tetragonal CuIn2AsTe2 (space group I-4m2) by r2SCAN (remark: without scattering by electrons) → r2SCAN phonon thermal conductivity in the a direction at room temperature from Boltzmann transport theory 9.75 W m⁻¹ K⁻¹, lattice thermal conductivity along the b axis at room temperature (BTE, r2SCAN) 9.75 W m⁻¹ K⁻¹, lattice thermal conductivity along the c axis at room temperature (BTE, r2SCAN) 6.75 W m⁻¹ K⁻¹, isotropic average of the lattice thermal conductivity tensor at room temperature without isotopic disorder (phonon Boltzmann equation, r2SCAN meta-GGA) 8.84 W m⁻¹ K⁻¹, lattice thermal conductivity along the most conductive direction at room temperature (BTE, r2SCAN) 9.75 W m⁻¹ K⁻¹
CaO, temperature: 300 by Boltzmann equation in r²SCAN → BTE-calculated mean phonon thermal conductivity κph at room temperature using the r²SCAN functional 28.29 W m⁻¹ K⁻¹, lattice thermal conductivity along the least conductive direction at room temperature (BTE, r2SCAN) 28.29 W m⁻¹ K⁻¹, lattice thermal conductivity anisotropy ratio κ_max/κ_min at room temperature (BTE, r2SCAN) 1.00, r2SCAN Boltzmann-equation mean phonon linewidth relative to frequency at room temperature 1.50 %, wave-like tunneling fraction of the lattice thermal conductivity at room temperature from the Boltzmann transport equation with r2SCAN 0.53 % [experiment: thermal conductivity = 14 W/(m K) (ceramic, pore-free)]
chalcopyrite MgGeAs2 by G0W0 with the Wannier-Mott model (from r²SCAN) (remark: with the binding by the Wannier-Mott model) → calculated optical gap E_opt from G_0W_0 plus the Bethe-Salpeter equation 1.69 eV
rhombohedral MgMnFeTaO6 (space group R3) by r²SCAN+U → cell volume per atom 11 Å³ per atom
monoclinic Sc6S5 (space group C2/m) by r2SCAN → elastic shear modulus 52 GPa, Young's modulus of elasticity 133 GPa
monoclinic Cs4IrO4 (space group C2/m) by HSE06 → mean free path above which phonons carry half of the heat at room temperature (Boltzmann transport, HSE06) 5.7 nm, four-phonon scattering rate normalized to the total rate for heat-carrying phonons at room temperature (BTE at the HSE06 level) 19.0 %
orthorhombic Sc2SiS (space group Cmcm) by r²SCAN+rVV10 → net magnetic moment μ 0.0 μB per atom
Dy6IrSe5 (space group C2/m) by r2SCAN (remark: 4f moments left out) → net magnetic moment μ 0.0 μB per atom